Crystal; Case; Theory; Shortest bond from adsorbate N to surface Ru [Å]
pyridine adsorbed on Ru(0001), with a quarter layer of O in hcp hollows (2×2); adsorbed as the whole molecule, 0.99 per square nanometre; vdW-DF2; 2.34